Calculated properties

[PET-OMat-S (machine-learned potential)] Ca2HfO4 (space group #55), Hf-site Bi, substituted fraction x = 1/4: substitutional energy = 7.91 eV
[PET-OMat-S (machine-learned potential)] YIrGa (space group #62), Y-site Sc, substituted fraction x = 1/8: substitutional energy = 0.18 eV
[r²SCAN+rVV10] HfCl2Br2 (space group #13), Hf-site La, substituted fraction x = 1/6 (remark: doubtful: it includes the strain energy of another functional's geometry): substitutional energy = 0.31 eV
[PET-OMat-S (machine-learned potential)] Mo2Ru3Co3 (space group #187), Mo-site Cr (site 2 of 2), substituted fraction x = 1/6: substitutional energy = 0.39 eV